Simulation summary

## Ga2InScN4 [R-3m, No. 166], -2.4% biaxial strain parallel to (0001)
PET-OMAD-S (machine-learned potential) results
cell volume per atom: 10.2 Å^3/atom

## Al6As5Sb [P-4m2, No. 115]
WC results
computed energy gap: 0.99 eV

## Ag2HgGeS3Te [Cm], +3% biaxial strain in the (001) plane, other dimensions held
GW (G₀W₀@r2SCAN) results
remark: doubtful
computed lowest direct band-gap energy E_dir: 0.662 eV

## InGaP2 [Cm]
PBEsol results
computed lowest direct band-gap energy E_dir: 0.919 eV
measured: Ga0.5In0.5P (alloy, F-43m): band gap = 1.9 eV (298 K, direct, random alloy (disordered Ga/In))